| crystal | system | theory | remark | result |
|---|---|---|---|---|
| W(110) (clean surface) | reaction [C6H5O]* + MoCl5 → Cl* + [C6H5O]MoCl4* at a full inhibitor layer of phenol (bound by phenol → C6H5O* + ½ H2; 2.7 per nm²), surface cell area 1.48 nm² | r2SCAN+rVV10 | - | atoms-in-molecules (AIM) charge of the reacting W atom at the transition state 0.08 e; atoms-in-molecules (AIM) charge of the reacting O atom at the transition state -1.21 e; atoms-in-molecules (AIM) charge of the reacting Mo atom at the transition state 1.68 e; atoms-in-molecules (AIM) charge of the reacting Cl atom at the transition state -0.65 e |
| clean β-Mo2N-type tetragonal W2N(001) | reaction Ru(EtCp)2 → C14H17Ru* + H* (by C-H scission, on the surface's metal atoms; Ru(EtCp)2 = bis(ethylcyclopentadienyl)ruthenium) at a full inhibitor layer of (dimethylamino)trimethylsilane (bound by SiMe3(NMe2) → SiC5H14N* + ½ H2; 2.0 per nm²), surface cell area 1.46 nm² | r2SCAN+rVV10 | its electronic state is in doubt; the slab has a lower form | atoms-in-molecules (AIM) charge of the reacting W atom at the transition state 0.84 e; atoms-in-molecules (AIM) charge of the reacting C atom at the transition state -0.38 e; atoms-in-molecules (AIM) charge of the reacting H atom at the transition state -0.16 e |